Simulation summary

With r2SCAN, we obtain for Ca2FePbO6 (space group I4/m) (remark: not the ground state) a net spin moment of 0.39 μB per atom. With LDA, we obtain for intermetallic CrRh$_3$ (space group Pm$\bar{3}$m) (tetrahedral magnetic structure) a net spin moment of 0.00 μB per atom. Calculations on MgFe$_2$B$_2$ (magnesium iron boride) (space group I4/mmm) with PBEsol yield an a of 3.365 Å, a length of lattice vector c of 8.629 Å, a mass density of 5.358 g/cm^3 and an average nearest-neighbor distance of 2.075 Å. With r2SCAN+rVV10, we obtain for Zr2PdSi2 (space group C2/m) a calculated electronic band gap of 0.00 eV. Calculations on MnIrO$_4$ (manganese iridium oxide) (space group P2$_1$) with r2SCAN+D3(BJ) (remark: doubtful) yield a DOS within ~0.4 eV of E$_F$ of 0.367 states/eV per atom, a spin polarisation of the electronic states near the Fermi level of 56.99 %, a modulus of rigidity (Hill average) of 35.47 GPa, a VRH Young's modulus of 90.98 GPa, a maximum atom-resolved spin moment of 2.837 Bohr magnetons and a Poisson's ratio (Voigt–Reuss–Hill average) of 0.282. With WC, we obtain for CaMnO$_2$ (calcium manganese oxide) (space group P4/mmm) (++−− spin pattern) a calculated electronic band gap of 0.00 eV. Calculations on KSmO$_2$ (potassium samarium oxide) (space group R$\bar{3}$m) with PBEsol+SOC yield a net spin moment of 1.24 μB per atom. Calculations on post-perovskite CaPtO$_3$ (+1.5% [100]/[010] shear strain) with HSE06 yield a calculated minimum direct band gap of 3.153 eV. Calculations on Ta$_2$Co$_3$Si (tantalum cobalt silicide) (space group P6$_3$/mmc) with PBEsol yield a DOS within ~0.4 eV of E$_F$ of 0.997 states/eV per atom, a modulus of rigidity (Hill average) of 136.2 GPa, a VRH Young's modulus of 349.5 GPa, a stiffness matrix element C11 of 482.1 GPa, a stiffness matrix element C12 of 153.1 GPa and a stiffness matrix element C13 of 161.6 GPa. With TM, we obtain for intermetallic SrPd$_2$ZnAl (space group I$\bar{4}$m2) a DOS within ~0.2 eV of E$_F$ of 0.439 states/eV per atom. With DSH, we obtain for NOCl (space group Pnma) a calculated minimum direct band gap of 3.181 eV. Calculations on Y$_2$MnNi$_4$As$_3$ (yttrium manganese nickel arsenide) (space group P$\bar{4}$m2) (at the lattice parameters of Y$_2$MnNi$_4$P$_3$) with PBEsol yield a DOS within ~0.2 eV of E$_F$ of 0.587 states/eV per atom, a spin polarisation of the electronic states near the Fermi level of 3.59 % and a maximum atom-resolved spin moment of 2.742 Bohr magnetons. Calculations on Ti2V2C3 (space group C2/m) with GFN1-xTB (tight binding) yield a V/N of 10.0 A^3/atom. Calculations on HgZn3S3Se (space group P3m1) with Stillinger-Weber (force field) yield a lowest zone-centre optic mode frequency (negative when imaginary) of 47.33 cm-1. Calculations on intermetallic Y$_3$Ni$_3$Sn (space group Cmcm) with r2SCAN yield a lowest zone-centre optic mode frequency (negative when imaginary) of 48.35 cm-1. Calculations on CdZn$_4$Se$_4$Te (space group R3m) (under biaxial strain of +2% in the (0001) plane) with r2SCAN yield a V/N of 25.7 A^3/atom. Calculations on BeCd$_3$Se$_2$Te$_2$ (space group Pmm2) (at the lattice parameters of BeHg$_3$Se$_2$Te$_2$) with r2SCAN yield a median of the optical transition energies of 5.054 eV. With r2SCAN, we obtain for MnGe2SeTe2 (space group Immm) (remark: not the ground state) a maximum atom-resolved spin moment of 4.402 Bohr magnetons. Calculations on Y$_2$RuZnC (yttrium ruthenium zinc carbide) (space group P4/mmm) (under biaxial strain of -2% in the (100) plane) with r2SCAN yield a V/N of 18.4 A^3/atom. With PBEsol, we obtain for Cd3Pb4S3Se4 (space group R3m) a mass density of 7.652 g/cm^3, an average nearest-neighbor distance of 2.866 Å, an a of 4.102 Å, a length of lattice vector c of 70.52 Å and a mean Cd-site bond distance (CN = 6) of 2.787 Å. Calculations on PtAuSb$_2$ (platinum gold antimonide) (space group P$\bar{3}$m1) with LDA yield a lowest zone-centre optic mode frequency (negative when imaginary) of 56.37 cm-1. Calculations on WMoO$_6$ (tungsten molybdenum oxide) (space group P4/mmm) with r2SCAN yield an a of 3.801 Å, a length of lattice vector c of 7.602 Å, a mass density of 5.682 g/cm^3, an average nearest-neighbor distance of 1.899 Å, a shortest W–neighbor distance in the first coordination shell of 1.900 Å and a longest W–neighbour distance in the first coordination sphere of 1.905 Å. With PBEsol, we obtain for Cs$_2$SnF$_6$ (cesium tin fluoride) (space group Fm$\bar{3}$m) a formation energy of -2.78 eV per atom. With rev-vdW-DF2, we obtain for TiTaSe$_4$ (titanium tantalum selenide) (space group C2/m) a V/N of 21.7 A^3/atom. Calculations on Ga$_4$AlAs$_3$Sb$_2$ (space group Imm2) (under biaxial strain of -0.75% in the (100) plane) with r2SCAN yield a ΔE vs. the undeformed cell of 1.307 meV/atom and a mean in-plane stress σ$_∥$ (positive = tensile) of -1.071 GPa. With LDA, we obtain for intermetallic ZrFeRhGa (space group F$\bar{4}$3m) (remark: doubtful: it includes the strain energy of another functional's geometry) a formation energy of -0.60 eV per atom. With HSE06+D3(BJ), we obtain for C$_7$H$_3$ClN$_2$O$_2$ (space group P$\bar{1}$) (at a pressure of 1.5 GPa) (remark: doubtful) a hole effective mass (harmonic mean over directions) of 3.173 m₀. Calculations on Tl$_4$RuO$_4$ (thallium ruthenium oxide) (space group C2/m) with r2SCAN yield a V/N of 20.9 A^3/atom. With r2SCAN, we obtain for Mg$_2$Be$_2$Zn$_3$S$_7$ (magnesium beryllium zinc sulfide) (space group Cm) a formation energy of -1.21 eV per atom. With PET-OMat-S (machine-learned potential), we obtain for In$_2$Al$_2$N$_3$Sb (space group R3m) a V/N of 16.9 A^3/atom. Calculations on TaNi3 (space group Pmmn) with PBEsol+DMFT yield a maximum PM-phase persistent d-shell moment of 0.059 Bohr magnetons, a largest instantaneous d-shell magnetic moment of 1.035 Bohr magnetons and a ratio of the quasiparticle effective mass to the band mass of 1.261. With LDA, we obtain for Mg$_2$Cd$_2$HgTe$_5$ (magnesium cadmium mercury telluride) (space group Cm) (under biaxial strain of +1% in the (001) plane) a calculated electronic band gap of 0.86 eV.